LaCu2Cd9 (I41/amd) was studied in DFT-r2SCAN, where its bulk modulus equals 74 GPa.
Mg(OH)F (magnesium hydroxide fluoride) (Pnma, no. 62) was studied in r²SCAN+rVV10, where its bulk modulus equals 80 GPa.
Ti16Fe15Ge (Fm-3m) was studied in DFT-r2SCAN, where its bulk modulus equals 69 GPa.
Within r²SCAN+rVV10, AgScSe2 (R3m) is found to have a bulk modulus of 66 GPa.
AgW7Se16 (Cm, no. 8) was studied in r²SCAN+rVV10, where its bulk modulus equals 44 GPa.
Gd2Te4O11 (C2/c, no. 15) was studied in DFT-r2SCAN, where its bulk modulus equals 59 GPa.
Within DFT-r2SCAN, PaRu2Al (P4/mmm) is found to have a bulk modulus of 195 GPa.
YPd2O4 (I4_1/a, no. 88) was studied in DFT-r2SCAN, where its bulk modulus equals 175 GPa.
Within r²SCAN+rVV10, La4AuBr5 (C2/m, no. 12) is found to have a bulk modulus of 21 GPa.
Within DFT-r2SCAN, KPtAs (P63/mmc) is found to have a bulk modulus of 54 GPa.
Within r²SCAN+rVV10, NaBiS2 (sodium bismuth disulfide) (R-3m, no. 166) is found to have a bulk modulus of 47 GPa.
Within DFT-r2SCAN, Nb2NiSi2 (Immm, no. 71) is found to have a bulk modulus of 216 GPa.
Sr3Si2As4 (C2/c, no. 15) was studied in DFT-r2SCAN, where its bulk modulus equals 46 GPa.
Within DFT-r2SCAN, ordered Ag2InBSe0.125S3.875 (P1, no. 1) is found to have a bulk modulus of 73 GPa.
Within r²SCAN+rVV10, perfluoropentacene (tetradecafluoropentacene) is found to have a bulk modulus of 19 GPa.
MnAu (P4/mmm, no. 123) was studied in DFT-r2SCAN, where its bulk modulus equals 122 GPa.
Co2As2O5 (Pccn, no. 56) was studied in r²SCAN+U, where its bulk modulus equals 93 GPa.
La7MgInAl7O24 (P1, no. 1) was studied in DFT-r2SCAN, where its bulk modulus equals 183 GPa.
Within DFT-r2SCAN, BaAg2F4 (Pnma) is found to have a bulk modulus of 55 GPa.
Within DFT-r2SCAN, La2SbH3 (C2/m, no. 12) is found to have a bulk modulus of 60 GPa.
Within DFT-r2SCAN, Nd2Zn2Te (R-3m, no. 166) is found to have a bulk modulus of 61 GPa.
Within DFT-r2SCAN, Ag3TaSe4 (P-43m, no. 215) is found to have a bulk modulus of 21 GPa.
Within r²SCAN+rVV10, Sr2(O2)F2 (C2/m, no. 12) is found to have a bulk modulus of 80 GPa.
Li2Sr2Nb3O10 (I4/mmm, no. 139) was studied in r²SCAN+rVV10, where its bulk modulus equals 129 GPa.